First-principles data

- intermetallic WRuRhPt (Pmmm): PET-OMat-S (machine-learned potential) shear modulus (Hill average) 160.6 GPa, Young's modulus (Hill average) 405.9 GPa, Poisson's ratio (Hill average) 0.264, longitudinal speed of sound in a polycrystal 5.511 km/s, transverse speed of sound in a polycrystal 3.122 km/s, elastic Debye temperature 422.1 K
- magnesium fluorotitanate (Fm3̄m): PET-MAD-S 1.6 (machine-learned potential) shear modulus (Hill average) 43.83 GPa, Young's modulus (Hill average) 111.4 GPa, elastic constant C11 208.1 GPa, elastic constant C12 17.81 GPa, elastic constant C44 24.52 GPa, Poisson's ratio (Hill average) 0.271
- vanadium niobium carbide (VNbC₂) (Pmm2): MACE-MPA-0 (machine-learned potential) shear modulus (Hill average) 98.63 GPa, Young's modulus (Hill average) 268.5 GPa, Poisson's ratio (Hill average) 0.361, longitudinal speed of sound in a polycrystal 8.298 km/s, transverse speed of sound in a polycrystal 3.871 km/s, elastic Debye temperature 591.0 K
- Ga₅Sb₃Se₃ (Pmm2): GGA-PBEsol shear modulus (Hill average) 18.58 GPa, Young's modulus (Hill average) 47.21 GPa, Poisson's ratio (Hill average) 0.271, longitudinal speed of sound in a polycrystal 3.375 km/s, transverse speed of sound in a polycrystal 1.892 km/s, elastic Debye temperature 207.3 K
- AlInCu₂OSe₃ (P1): MACE-MPA-0+D3(BJ) (machine-learned potential) shear modulus (Hill average) 20.05 GPa, Young's modulus (Hill average) 54.34 GPa, Poisson's ratio (Hill average) 0.355, longitudinal speed of sound in a polycrystal 4.016 km/s, transverse speed of sound in a polycrystal 1.905 km/s, elastic Debye temperature 236.7 K
- strontium calcium bismuth oxide (Sr₂Ca₃Bi₂O₂) (P4̄m2): MACE-MPA-0 (machine-learned potential) shear modulus (Hill average) 25.57 GPa, Young's modulus (Hill average) 64.31 GPa, highest zone-centre vibration of the computed cell 392.6 cm⁻¹, energy of mixing from Sr5Bi2O2 and Ca5Bi2O2 in the P4/mmm structure 4.978 meV/atom, Poisson's ratio (Hill average) 0.258, longitudinal speed of sound in a polycrystal 3.922 km/s
- cubic antiperovskite SnCa₃O: GGA-PBEsol shear modulus (Hill average) 49.78 GPa, Young's modulus (Hill average) 117.0 GPa, elastic constant C11 118.5 GPa, elastic constant C12 30.66 GPa, elastic constant C44 54.11 GPa, Poisson's ratio (Hill average) 0.175
- intermetallic Sc₂Cd (Cmcm): PET-OMat-S (machine-learned potential) shear modulus (Hill average) 26.48 GPa, Young's modulus (Hill average) 69.28 GPa, Poisson's ratio (Hill average) 0.308, longitudinal speed of sound in a polycrystal 4.434 km/s, transverse speed of sound in a polycrystal 2.334 km/s, elastic Debye temperature 273.1 K
- GaAlIn₂B₂As₆ (P1): GGA-PBEsol shear modulus (Hill average) 45.68 GPa, Young's modulus (Hill average) 114.7 GPa, Poisson's ratio (Hill average) 0.255, Vickers hardness (empirical estimate) 6.898 GPa, longitudinal speed of sound in a polycrystal 5.114 km/s
- lithium yttrium scandium iodide (Li₂YScI₈) (C2/m): optB88-vdW shear modulus (Hill average) 7.64 GPa, Young's modulus (Hill average) 19.65 GPa, highest zone-centre vibration of the computed cell 284.3 cm⁻¹, energy of mixing from LiYI4 and LiScI4 in the P2/m structure 1.756 meV/atom, Poisson's ratio (Hill average) 0.286
- intermetallic WNbFe (Imma): PET-OMat-S (machine-learned potential) shear modulus (Hill average) 49.03 GPa, Young's modulus (Hill average) 136.3 GPa, Poisson's ratio (Hill average) 0.390, longitudinal speed of sound in a polycrystal 4.739 km/s, transverse speed of sound in a polycrystal 2.013 km/s, elastic Debye temperature 273.4 K
- Cs2AlCl5 (P4/mmm): PET-MAD-S 1.6 (machine-learned potential) shear modulus (Hill average) 8.45 GPa, Young's modulus (Hill average) 20.84 GPa, elastic constant C11 23.02 GPa, elastic constant C12 1.76 GPa, elastic constant C13 8.83 GPa, elastic constant C33 40.49 GPa